crystal	symmetry	case	method	result
Y2(CN2)3	C2/m	O on N's site, site 4i at 0.01 0 0.24	DD-RSH-CAM	(-1/+1) transition level above the valence band 3.72 eV; (-1/+1) transition level below the conduction band 0.81 eV
Cu1 S1 Te1 Y1	P2₁/c	substitutional Fe impurity at the Cu site (FeCu)	HSE06	(0/+1) donor level above the valence band 0.77 eV; donor ionization energy (0/+1) 0.36 eV
Ca5 O6 Zn1	C2/m	Zn vacancy (VZn)	r2SCAN with HSE06 band edges	(-2/-1) double acceptor level above the valence band 1.22 eV; (-2/-1) double acceptor level below the conduction band 3.92 eV
Mg3 N4 Si1 Sr1	I4₁/a	Sr-on-Mg antisite (SrMg), on the 16f position with (x, y, z) = (0.03, 0.4, 0.06)	r2SCAN with HSE06 band edges	(0/+1) donor level above the valence band 0.81 eV; donor ionization energy (0/+1) 2.96 eV